Formula  Space group  Theory  Calculated electronic band gap [eV]
Tl₂MgSiSe₄  I4̄2m  HSEsol  1.11
Nb₃TaSe₈  P3̄m1  HSE06+D3(BJ)  0.00
CoMnCa₂Ba₂N₄  Cm  r2SCAN  0.21
HRhS2  Pmn21  evGW0@r2SCAN  1.34